DFT results

At the r²SCAN+rVV10 level, a substitutionally disordered alloy of Nb₃TeSe₃ in #176 shows a mixing energy of 18.3 meV atom⁻¹, an alloy interaction parameter of 0.171 eV per shared site, a ρ_calc of 6.69 g/cc and a relative excess volume V^E/V_Vegard of 0.3 %. At the r2SCAN level, a random alloy of CdSiAs0.5P1.5 in I-42d shows a mixing energy of 4.0 meV atom⁻¹, an alloy interaction parameter of 0.043 eV per shared site, a ρ_calc of 4.26 g/cc and a relative excess volume V^E/V_Vegard of -0.1 %. According to r²SCAN+rVV10, a substitutionally disordered alloy of Ca₄BiAsO in #139 has a mixing energy of 12.0 meV atom⁻¹, an alloy interaction parameter of 0.168 eV per shared site, a ρ_calc of 4.50 g/cc and a relative excess volume V^E/V_Vegard of 0.4 %. At the r2SCAN level, a substitutionally disordered alloy of Ir₀.₅Pd₀.₅Ge in #62 shows a mixing energy of -40.2 meV atom⁻¹, an alloy interaction parameter of -0.321 eV per shared site, a ρ_calc of 11.67 g/cc and a relative excess volume V^E/V_Vegard of -0.6 %. At the r2SCAN level, a substitutionally disordered alloy of Ru₀.₇₅Ir₀.₂₅O₂ in #136 shows a mixing energy of -5.4 meV atom⁻¹, an alloy interaction parameter of -0.086 eV per shared site, a ρ_calc of 8.21 g/cc and a relative excess volume V^E/V_Vegard of -0.1 %. At the r2SCAN level, a substitutionally disordered alloy of Nb₀.₂₃₃Ta₀.₇₆₇C in #225 shows a mixing energy of -3.2 meV atom⁻¹, an alloy interaction parameter of -0.036 eV per shared site, a ρ_calc of 12.85 g/cc and a relative excess volume V^E/V_Vegard of 0.0 %. According to r2SCAN, a substitutionally disordered alloy of GaN₀.₉₃₈Sb₀.₀₆₂ in #186 has a mixing energy of 156.6 meV atom⁻¹, an alloy interaction parameter of 5.345 eV per shared site, a ρ_calc of 6.18 g/cc and a relative excess volume V^E/V_Vegard of 0.0 %. According to r2SCAN, a substitutionally disordered alloy of Cu₂ZnSiSe₃S in #31 has a mixing energy of 6.1 meV atom⁻¹, an alloy interaction parameter of 0.065 eV per shared site, a ρ_calc of 5.01 g/cc and a relative excess volume V^E/V_Vegard of -0.1 %. According to r2SCAN, a substitutionally disordered alloy of W₀.₂₅Cr₀.₇₅ in #229 has a mixing energy of 125.9 meV atom⁻¹, an alloy interaction parameter of 0.671 eV per shared site, a net spin magnetization of 0.00 μ_B/atom, a ρ_calc of 10.38 g/cc and a relative excess volume V^E/V_Vegard of -0.7 %. At the r2SCAN level, a substitutionally disordered alloy of Cu₂ZnSn₀.₁₂₅Ge₀.₈₇₅S₄ in #82 shows a mixing energy of 1.3 meV atom⁻¹, an alloy interaction parameter of 0.095 eV per shared site, a ρ_calc of 4.43 g/cc and a relative excess volume V^E/V_Vegard of 0.0 %. According to r²SCAN+rVV10, a substitutionally disordered alloy of CdGeAsP in #122 has a mixing energy of 4.4 meV atom⁻¹, an alloy interaction parameter of 0.035 eV per shared site, a ρ_calc of 5.13 g/cc and a relative excess volume V^E/V_Vegard of -0.1 %. At the r2SCAN level, a random alloy of Y3.75Er1.25Si3 in P63/mcm shows a mixing energy of 1.8 meV atom⁻¹, an alloy interaction parameter of 0.016 eV per shared site, a ρ_calc of 5.32 g/cc and a relative excess volume V^E/V_Vegard of 0.0 %. According to r²SCAN+U, a random alloy of LaV0.5Co0.5O3 in Pnma has a mixing energy of -69.9 meV atom⁻¹, an alloy interaction parameter of -1.397 eV per shared site, a net spin magnetization of 0.00 μ_B/atom, a ρ_calc of 6.60 g/cc and a relative excess volume V^E/V_Vegard of 1.1 %. According to r²SCAN+U, a substitutionally disordered alloy of Gd₀.₂₅Dy₀.₇₅VO₃ in #62 has a mixing energy of -0.5 meV atom⁻¹, an alloy interaction parameter of -0.013 eV per shared site, a net ms (excl. Dy 4f) of 0.05 μ_B/atom, a ρ_calc of 7.66 g/cc and a relative excess volume V^E/V_Vegard of 0.1 %. At the r2SCAN level, a random alloy of In2Si1.5Ge0.5O7 in C2/m shows a mixing energy of 3.0 meV atom⁻¹, an alloy interaction parameter of 0.089 eV per shared site, a ρ_calc of 5.19 g/cc and a relative excess volume V^E/V_Vegard of 0.0 %. According to r2SCAN, a random alloy of Pd0.492Ag0.508 in Fm-3m has a mixing energy of -63.8 meV atom⁻¹, an alloy interaction parameter of -0.255 eV per shared site, a net spin magnetization of 0.00 μ_B/atom, a ρ_calc of 11.11 g/cc and a relative excess volume V^E/V_Vegard of -0.7 %. At the r2SCAN level, a substitutionally disordered alloy of Ni₃Si₀.₂₅Ge₀.₇₅ in #221 shows a mixing energy of 1.6 meV atom⁻¹, an alloy interaction parameter of 0.034 eV per shared site, a ρ_calc of 9.08 g/cc and a relative excess volume V^E/V_Vegard of 0.0 %. At the r²SCAN+U level, a random alloy of Sr3VTiO7 in I4/mmm shows a mixing energy of -3.5 meV atom⁻¹, an alloy interaction parameter of -0.085 eV per shared site, a net spin magnetization of 0.00 μ_B/atom, a ρ_calc of 5.13 g/cc and a relative excess volume V^E/V_Vegard of 0.0 %. According to r2SCAN, a substitutionally disordered alloy of Sc₂Ge₀.₂Si₁.₈O₇ in #12 has a mixing energy of 1.8 meV atom⁻¹, an alloy interaction parameter of 0.107 eV per shared site, a ρ_calc of 3.47 g/cc and a relative excess volume V^E/V_Vegard of 0.0 %. According to r²SCAN+U, a substitutionally disordered alloy of LaV₀.₂₅Y₀.₇₅O₃ in #14 has a mixing energy of 28.3 meV atom⁻¹, an alloy interaction parameter of 0.756 eV per shared site, a ρ_calc of 6.09 g/cc and a relative excess volume V^E/V_Vegard of 0.5 %. According to r2SCAN, a substitutionally disordered alloy of Sr₀.₇₅Ba₀.₂₅Cu₂Ga in #166 has a mixing energy of 2.5 meV atom⁻¹, an alloy interaction parameter of 0.054 eV per shared site, a ρ_calc of 5.82 g/cc and a relative excess volume V^E/V_Vegard of 0.1 %. According to r²SCAN+rVV10, a substitutionally disordered alloy of LaCo₀.₇₅Ru₀.₂₅Si in #129 has a mixing energy of 8.2 meV atom⁻¹, an alloy interaction parameter of 0.131 eV per shared site, a ρ_calc of 6.54 g/cc and a relative excess volume V^E/V_Vegard of -0.4 %. At the r²SCAN+U level, a random alloy of LuV0.75Mn0.25O3 in Pnma shows a mixing energy of 5.6 meV atom⁻¹, an alloy interaction parameter of 0.150 eV per shared site, a net spin magnetization of 0.50 μ_B/atom, a ρ_calc of 8.30 g/cc and a relative excess volume V^E/V_Vegard of 0.3 %. According to r2SCAN, a substitutionally disordered alloy of Zr₃Nb₃Ni₁₆Ge₇ in #225 has a mixing energy of -1.0 meV atom⁻¹, an alloy interaction parameter of -0.019 eV per shared site, a ρ_calc of 8.82 g/cc and a relative excess volume V^E/V_Vegard of 0.0 %.